Computed values

Compound & Space group & System & Theory & Remark & Isotropic hyperfine parameter a(⁶⁹Ga) [MHz] & b(⁶⁹Ga) (axial hf term, A∥ = a + 2b) [MHz] \\
\hline
wurtzite GaN & P63mc & interstitial Ir, charge +2, spin 1/2, about Cs symmetry, nucleus: Ga with 4 N at 1.95 to 1.97 Å, 3.64 Å from the atom with the most spin & HSE06 & this charge is never the stable one; the isotropic part lacks core polarization & 7.49 & 0.44 \\
β-Ga2O3 & C2/m & Ge on Ga's site next to N on O's site, charge +1, spin 1/2, on the Ga site with 4 O at a mean 1.84 Å and the O site with 3 Ga at a mean 1.87 Å, about C1 symmetry, nucleus: Ga with 4 O at 1.82 to 1.87 Å, 3.39 Å from the atom with the most spin & r2SCAN on HSE06 geometries & the isotropic part lacks core polarization; in a test radical the isotropic part was over 25% off the all-electron value & -10.0 & 0.45 \\